Task: estimate the HSE06 result for MgZnZr₄(110) surface [P4/mmm, No. 123] (4.4 Å thick).
Answer: theoretical energy gap 0.0 eV

Q: What does r²SCAN+D3(BJ) give for Ge₂PdPt₅Si(010) surface [Amm2, No. 38] (17.1 Å thick)?
A: The theoretical energy gap is 0.0 eV.

Q: What does HSE06 give for Ba₂MgSr₈(001) surface [C2/m, No. 12] (8.7 Å thick)?
A: The theoretical energy gap is 0.0 eV.

Q: What does HSE06 give for BaCrO₇P₂ [P1̄, No. 2]?
A: The theoretical energy gap is 4.3 eV.

Task: estimate the HSE06 result for AsHfPZr(112̄0) surface [P6̄m2, No. 187] (3.7 Å thick).
Answer: theoretical energy gap 0.0 eV

Q: What does LDA give for CaAuAl [P-62m]?
A: The theoretical energy gap is 0.0 eV.

Q: What does PBEsol give for Ga₃Mg [Pm3̄m, No. 221]?
A: The theoretical energy gap is 0.0 eV.

Q: What does HSE06 give for the (10-10) surface of Sc3NiGa3Ge2 [P-62m] (22.9 Å film)?
A: The theoretical energy gap is 0.0 eV.